Calculated properties

| Formula | Case | Method | Remark | E_ads (negative for stable adsorption) [eV] |
|---|---|---|---|---|
| HNMe2 adsorbed on Ge(111), with one H on each top Ge atom | coverage 0.80 per nm², intact | rev-vdW-DF2//r2SCAN+rVV10 | not checked against measurements | -0.26 |